Calculated properties

We ran DFT-PBEsol on CuHfN$_2$ [I4$_1$/amd] and found that its density of states within about 0.2 eV of the Fermi level is 0.421 states/eV per atom.

We ran revTPSS on ZrNb$_2$Mn [P4/mmm] (+4.5% uniaxial strain along [110]) and found that its density of states within about 0.2 eV of the Fermi level is 0.938 states/eV per atom and its mean Fermi velocity is 3.610 10⁵ m/s.

We ran DFT-HSE06 on NiAs-type PtSn [P6$_3$/mmc] and found that its density of states within about 0.2 eV of the Fermi level is 0.294 states/eV per atom and its mean Fermi velocity is 12.41 10⁵ m/s.

We ran PBEsol+SOC on Hf$_2$Mn$_2$N [Cmmm] (on the lattice of Hf2Ti2N) and found that its density of states within about 0.2 eV of the Fermi level is 0.892 states/eV per atom, its largest spin moment on one atom is 3.004 μB and its largest orbital moment on one atom, in size is 0.022 μB.

When Y$_4$TiSb$_5$ [I4/m] is calculated with DFT-r2SCAN, the density of states within about 0.2 eV of the Fermi level is 0.469 states/eV per atom.

We ran PBEsol+SOC on Fe4Al3Ge [P4/mmm] and found that its density of states within about 0.2 eV of the Fermi level is 0.969 states/eV per atom, its largest spin moment on one atom is 0.690 μB and its largest orbital moment on one atom, in size is 0.037 μB.

We ran PBEsol+SOC on Pb$_2$VO$_4$ [I4/mmm] and found that its density of states within about 0.2 eV of the Fermi level is 0.326 states/eV per atom, its largest spin moment on one atom is 0.905 μB and its largest orbital moment on one atom, in size is 0.007 μB.

We ran DFT (LDA) on NbTaGe [I4/mmm] and found that its density of states within about 0.2 eV of the Fermi level is 0.573 states/eV per atom.

We ran DFT-r2SCAN on GdCoGe$_3$ [I4mm] (on the lattice of LaCoGe3) and found that its density of states within about 0.2 eV of the Fermi level is 0.346 states/eV per atom, its spin polarisation near the Fermi level is -3.48 % and its largest spin moment on one atom is 6.793 μB.

When V$_2$Cr$_3$ [I4/mmm] is calculated with WC, the density of states within about 0.2 eV of the Fermi level is 0.653 states/eV per atom.

When Ni$_7$Ga [I4/mmm] (on the lattice of Fe7Ga) is calculated with BLYP, the density of states within about 0.2 eV of the Fermi level is 1.333 states/eV per atom, the spin polarisation near the Fermi level is -43.94 % and the largest spin moment on one atom is 0.477 μB.

When Pd$_6$Cu$_2$B [Fm$\bar{3}$m] (+1% biaxial strain in the (001) plane) is calculated with DFT (LDA), the density of states within about 0.2 eV of the Fermi level is 0.648 states/eV per atom.

When InB$_3$N$_3$P [Amm2] is calculated with DFT-PBEsol, the density of states within about 0.2 eV of the Fermi level is 0.324 states/eV per atom.

We ran rev-vdW-DF2 on Pd6Te [R-3m] and found that its density of states within about 0.2 eV of the Fermi level is 0.704 states/eV per atom.

When BaRhTeO$_6$ [P312] is calculated with DFT-PBEsol (remark: doubtful: the average over energy may be far from the value at the Fermi level itself, and can even change the other way), the density of states within about 0.2 eV of the Fermi level is 0.564 states/eV per atom.

We ran AM05 on indium antimonide (InSb) [P6$_3$/mmc] and found that its density of states within about 0.2 eV of the Fermi level is 0.526 states/eV per atom and its mean Fermi velocity is 7.821 10⁵ m/s.